formula; system; method; remark; C Bader charge (ground state) [e]; Bader atomic charge q(C) in the core-hole final state, hole charge counted [e]; increase in the adsorbate's Bader electron population with the core hole (an overestimate of the charge transfer)
dried amorphous SiO2, with strained, exposed Si and 1.4 free OH per nm²; "C atom (bonded to H, C and N; one of 2 alike) of intact adsorbed 1,3-dimethylimidazol-2-ylidene, coverage 0.69 per nm²"; r2SCAN on r2SCAN+rVV10 geometries; "one small patch, and a learned potential made the glass; the surface is metastable, as it has a lower form"; 0.39; -0.76; 0.12